Computed values

PBE gives MgCdC₂S₆ in #148 (+1% equibiaxial strain in (0001), other strain components zero) an effective mass of electrons of 0.51 m_0.

PBE+D3(BJ) predicts that ordered W₀.₂₅Mo₀.₇₅S₂ in #44 (biaxially strained by +2% in the (010) plane) has an effective mass of electrons of 0.63 m_0.

PBE predicts that CdCaAsI in #25 has an effective mass of electrons of 0.23 m_0.

LDA+SOC gives ordered W₀.₅Mo₀.₅Te₂ in #187 an effective mass of electrons of 0.45 m_0.

AM05 gives NaRbSeO₄ in #164 an effective mass of electrons of 0.57 m_0.

PBE predicts that Li2MgI4 in P-42m has an effective mass of electrons of 0.33 m_0.

SCAN predicts that wurtzite magnesia (under 3 GPa) has an effective mass of electrons of 0.38 m_0.

PBE predicts that caesium antimonide in #225 (under 2 GPa) has an effective mass of electrons of 0.35 m_0.

optB86b-vdW+U predicts that MnGa2O4 in Fd-3m has an effective mass of electrons of 0.28 m_0.

PBEsol gives ordered Mg₀.₅Zn₀.₅Se in #8 an effective mass of electrons of 0.14 m_0.

revPBE predicts that Zr3SiO8 in Pmm2 (on the lattice of Zr3TiO8) has an effective mass of electrons of 0.55 m_0.

PBE predicts that TaSbO₅ in #26 (remark: doubtful: the gap is so narrow that the bands may be inverted) has an effective mass of electrons of 0.52 m_0.

PBE+U gives HfSiO4 in C2 an effective mass of electrons of 0.67 m_0.

r2SCAN gives Ti₂SrPbO₆ in #123 (remark: doubtful) an effective mass of electrons of 0.67 m_0.

PBE gives PbCd3S4 in R3m an effective mass of electrons of 0.28 m_0.

LAK gives ZnGeO₂ in #99 an effective mass of electrons of 0.61 m_0.

r2SCAN predicts that sodium hexafluorogallate in #225 has an effective mass of electrons of 0.57 m_0.

PBE gives ordered Mg₀.₅Cd₀.₅S in #160 (biaxially strained by -2% in the (0001) plane) an effective mass of electrons of 0.20 m_0.

mBJ predicts that Sc4InN5 in C2/m has an effective mass of electrons of 0.49 m_0.

LDA (VWN) predicts that SnZnO₂ in #99 (remark: doubtful) has an effective mass of electrons of 0.33 m_0.

PBEsol predicts that Ti₂HfPb₃O₉ in #65 (under 4 GPa) has an effective mass of electrons of 0.69 m_0.

LDA predicts that GaInCu₂S₄ in #82 (biaxially strained by -1.5% in the (001) plane) (remark: doubtful: the gap is so narrow that the bands may be inverted) has an effective mass of electrons of 0.05 m_0.

r2SCAN predicts that NbBiPb₂O₆ in #38 (remark: doubtful) has an effective mass of electrons of 0.74 m_0.

PBE+D3(BJ) predicts that ordered MoS₀.₇₅Se₁.₂₅ in #6 (uniaxially strained by +0.5% along [100]) (remark: doubtful) has an effective mass of electrons of 0.57 m_0.